First-principles data

gaseous Y(OAc)3⁻, doublet, anion of: tris(acetato)yttrium; ωB97X-D3(BJ) (remark: the ion is at best metastable); Hirshfeld charge on the Y atom: 0.25 e; least positive Hirshfeld charge on one acetato ligand: -0.43 e; most positive Hirshfeld charge on one acetato ligand: -0.40 e; Hirshfeld spin population on the Y atom: 0.86; lowest Hirshfeld spin population on one acetato ligand: 0.02; highest Hirshfeld spin population on one acetato ligand: 0.06